Simulation summary

TlPrMo2O8 [#126] was studied in r2SCAN, where its Tl c-axis RMS displacement at 298 K equals 0.169 Å, its rms vibrational amplitude of thallium in a direction perpendicular to c at 298 K equals 0.172 Å, its Pr c-axis RMS displacement at 298 K equals 0.080 Å, its rms vibrational amplitude of praseodymium in a direction perpendicular to c at 298 K equals 0.082 Å, its Mo c-axis RMS displacement at 298 K equals 0.079 Å and its rms vibrational amplitude of molybdenum in a direction perpendicular to c at 298 K equals 0.089 Å.
Ca5MgSe6 [#12] was studied in r2SCAN+rVV10, where its √⟨u_a²⟩ of Ca at 298 K equals 0.095 Å, its r.m.s. amplitude of vibration of calcium parallel to the b axis at 298 K equals 0.095 Å, its Ca c-axis RMS displacement at 298 K equals 0.095 Å, its √⟨u_a²⟩ of Mg at 298 K equals 0.120 Å, its r.m.s. amplitude of vibration of magnesium parallel to the b axis at 298 K equals 0.120 Å and its Mg c-axis RMS displacement at 298 K equals 0.120 Å.
RbAlSe2 [#70] was studied in r2SCAN+rVV10, where its √⟨u_a²⟩ of Rb at 298 K equals 0.191 Å, its r.m.s. amplitude of vibration of rubidium parallel to the b axis at 298 K equals 0.184 Å, its Rb c-axis RMS displacement at 298 K equals 0.170 Å, its √⟨u_a²⟩ of Al at 298 K equals 0.110 Å, its r.m.s. amplitude of vibration of aluminum parallel to the b axis at 298 K equals 0.142 Å and its Al c-axis RMS displacement at 298 K equals 0.143 Å.
HgBeS2 [#122] was studied in r2SCAN, where its Hg c-axis RMS displacement at 298 K equals 0.151 Å, its rms vibrational amplitude of mercury in a direction perpendicular to c at 298 K equals 0.124 Å, its Be c-axis RMS displacement at 298 K equals 0.099 Å, its rms vibrational amplitude of beryllium in a direction perpendicular to c at 298 K equals 0.098 Å, its S c-axis RMS displacement at 298 K equals 0.095 Å and its rms vibrational amplitude of sulfur in a direction perpendicular to c at 298 K equals 0.089 Å.
BaMg2(PO4)2 [#148] was studied in r2SCAN, where its O c-axis RMS displacement at 298 K equals 0.090 Å and its rms vibrational amplitude of oxygen in a direction perpendicular to c at 298 K equals 0.078 Å.
linarite (PbCu(SO4)(OH)2) was studied in r2SCAN+rVV10, where its √⟨u_a²⟩ of H at 298 K equals 0.148 Å, its r.m.s. amplitude of vibration of hydrogen parallel to the b axis at 298 K equals 0.161 Å, its H c-axis RMS displacement at 298 K equals 0.149 Å, its √⟨u_a²⟩ of S at 298 K equals 0.096 Å, its r.m.s. amplitude of vibration of sulfur parallel to the b axis at 298 K equals 0.102 Å and its S c-axis RMS displacement at 298 K equals 0.100 Å.
Within r2SCAN, Ca3Ga2P4 [Pnnm] is found to have a √⟨u_a²⟩ of Ca at 298 K of 0.122 Å, a r.m.s. amplitude of vibration of calcium parallel to the b axis at 298 K of 0.093 Å, a Ca c-axis RMS displacement at 298 K of 0.088 Å, a √⟨u_a²⟩ of Ga at 298 K of 0.091 Å, a r.m.s. amplitude of vibration of gallium parallel to the b axis at 298 K of 0.084 Å and a Ga c-axis RMS displacement at 298 K of 0.088 Å.
Within r2SCAN, YAlO2S [#99] is found to have an Y c-axis RMS displacement at 298 K of 0.071 Å, an rms vibrational amplitude of yttrium in a direction perpendicular to c at 298 K of 0.059 Å, an Al c-axis RMS displacement at 298 K of 0.066 Å, an rms vibrational amplitude of aluminum in a direction perpendicular to c at 298 K of 0.063 Å, an O c-axis RMS displacement at 298 K of 0.079 Å and an rms vibrational amplitude of oxygen in a direction perpendicular to c at 298 K of 0.064 Å.
BaIn2Te4 [#66] was studied in r2SCAN+rVV10, where its √⟨u_a²⟩ of Te at 298 K equals 0.129 Å, its r.m.s. amplitude of vibration of tellurium parallel to the b axis at 298 K equals 0.130 Å and its Te c-axis RMS displacement at 298 K equals 0.128 Å.
Within r2SCAN, MgRuIrO6 [#163] is found to have a Mg c-axis RMS displacement at 298 K of 0.077 Å, an rms vibrational amplitude of magnesium in a direction perpendicular to c at 298 K of 0.061 Å, a Ru c-axis RMS displacement at 298 K of 0.050 Å, an rms vibrational amplitude of ruthenium in a direction perpendicular to c at 298 K of 0.048 Å, an Ir c-axis RMS displacement at 298 K of 0.051 Å and an rms vibrational amplitude of iridium in a direction perpendicular to c at 298 K of 0.046 Å.
Within r2SCAN, BiGa2RuO8 [#65] is found to have a √⟨u_a²⟩ of Bi at 298 K of 0.054 Å, a r.m.s. amplitude of vibration of bismuth parallel to the b axis at 298 K of 0.071 Å, a Bi c-axis RMS displacement at 298 K of 0.049 Å, a √⟨u_a²⟩ of Ga at 298 K of 0.073 Å, a r.m.s. amplitude of vibration of gallium parallel to the b axis at 298 K of 0.061 Å and a Ga c-axis RMS displacement at 298 K of 0.061 Å.
Within r2SCAN+rVV10, AgBiP2S6 [#2] is found to have a √⟨u_a²⟩ of Ag at 298 K of 0.134 Å, a r.m.s. amplitude of vibration of silver parallel to the b axis at 298 K of 0.177 Å, an Ag c-axis RMS displacement at 298 K of 0.227 Å, a √⟨u_a²⟩ of Bi at 298 K of 0.112 Å, a r.m.s. amplitude of vibration of bismuth parallel to the b axis at 298 K of 0.131 Å and a Bi c-axis RMS displacement at 298 K of 0.135 Å.
Ca2MnTiO6 [#14] was studied in r2SCAN+U, where its √⟨u_a²⟩ of Ti at 298 K equals 0.059 Å, its r.m.s. amplitude of vibration of titanium parallel to the b axis at 298 K equals 0.059 Å, its Ti c-axis RMS displacement at 298 K equals 0.059 Å, its √⟨u_a²⟩ of O at 298 K equals 0.073 Å, its r.m.s. amplitude of vibration of oxygen parallel to the b axis at 298 K equals 0.076 Å and its O c-axis RMS displacement at 298 K equals 0.074 Å.
ScAgPo2 [#164] was studied in r2SCAN+rVV10, where its Sc c-axis RMS displacement at 298 K equals 0.115 Å, its rms vibrational amplitude of scandium in a direction perpendicular to c at 298 K equals 0.118 Å, its Ag c-axis RMS displacement at 298 K equals 0.172 Å, its rms vibrational amplitude of silver in a direction perpendicular to c at 298 K equals 0.159 Å, its Po c-axis RMS displacement at 298 K equals 0.108 Å and its rms vibrational amplitude of polonium in a direction perpendicular to c at 298 K equals 0.108 Å.
Within r2SCAN, CsRb2SiF7 [#127] is found to have a F c-axis RMS displacement at 298 K of 0.144 Å and an rms vibrational amplitude of fluorine in a direction perpendicular to c at 298 K of 0.156 Å.
Within r2SCAN+U, Ca3ZnCoO6 [#15] is found to have a √⟨u_a²⟩ of Co at 298 K of 0.055 Å, a r.m.s. amplitude of vibration of cobalt parallel to the b axis at 298 K of 0.057 Å, a Co c-axis RMS displacement at 298 K of 0.055 Å, a √⟨u_a²⟩ of O at 298 K of 0.080 Å, a r.m.s. amplitude of vibration of oxygen parallel to the b axis at 298 K of 0.081 Å and an O c-axis RMS displacement at 298 K of 0.082 Å.